formula	space group	system	functional	remark	result
SiH3Cl adsorbed on Si-terminated C54-TiSi2(111) precovered with 10.3 CH3 per nm²	-	1.36 nm² cell	rev-vdW-DF2	this method missed its lab check on clean surfaces; the surface itself rearranges; the layer rearranges into a lower form than its reference; the layer has a lower arrangement that the search missed; may include a further rebuilding of the surface	adsorption energy, with more negative values meaning stronger binding -0.29 eV
TiN(111), with a full layer of NH in the places of the next N	-	reaction N-H* + Ti(OiPr)4 → N-Ti(OiPr)3* + iPrOH (first ligand exchange), 0.93 nm² cell	r2SCAN+rVV10	-	new Ti-N bond length in the product 2.25 angstrom
pristine (001) facet of monoclinic-phase ZrO2	-	ordered monolayer of the thiol C10H5F17S (R-SH → RS* + H*, R = 1H,1H,2H,2H-perfluorodecyl, H* on a surface anion)	rev-vdW-DF2	not checked against measurements; the surface may rebuild to a lower form; a small difference, which magnifies errors; at one density or more, includes a rearrangement of the surface	differential reaction energy per molecule from 1.86 to 2.48 molecules/nm² (negative = favorable) -2.1 eV; differential reaction energy per molecule from 2.48 to 3.73 molecules/nm² (negative = favorable) -1.8 eV
wurtzite ZnO	P6_3mc	In_Zn-Vac_Zn complex, net spin 1 μB at charge 0 and 0 μB at charge -1	hybrid DFT (HSE06)	such values missed their lab check	E_rel (q = 0, from the q = -1 geometry) 0.56 eV; Huang–Rhys factor S for relaxation in charge state 0 from the geometry of charge state -1 17; energy of the effective phonon mode at charge 0, 1D configuration coordinate for the 0/-1 transition 26 meV; E_rel (q = -1, from the q = 0 geometry) 0.88 eV; Huang–Rhys factor S for relaxation in charge state -1 from the geometry of charge state 0 24; energy of the effective phonon mode at charge -1, 1D configuration coordinate for the 0/-1 transition 32 meV